formula  symmetry  case  functional  calculated bandgap energy [eV]  measured
hexagonal Ca2PdCuP2  P-6m2, #187  +1% (0001) biaxial strain  GGA-PBEsol  0.00  -
Y6ScGaN8  P2/m  -  GW (G0W0@HSE06)  1.28  -
monoclinic C8H6S2  P21/c, #14  uniaxially strained by +0.75% along [001]  HSE06+D3  3.48  -
hexagonal ScAl2  P6/mmm, #191  -  HSE  0.00  ScAl2 (C15 (Cu2Mg type), Fd-3m): band gap = 0 eV (a metal, no gap)